CaMn2Se3 (P-3m1) / hybrid DFT (HSE06) (remark: not the ground state) / largest spin moment on one atom 4.514 μB
Li2FeP2S6 (P312), +1.5% biaxial strain in the (0001) plane / DFT (PBEsol) / largest spin moment on one atom 3.235 μB / energy relative to the unstrained cell 3.176 meV/atom / mean in-plane stress, positive in tension 1.949 GPa
HgV2P4O14 (P-1), (010)-plane biaxial strain: -2% / AM05 / largest spin moment on one atom 1.472 μB
rutile NiF2 (P42/mnm) / DFT (PBE) / largest spin moment on one atom 1.576 μB [lab value: ordered moment 2 μB (tetragonal, for Ni, 23 K)]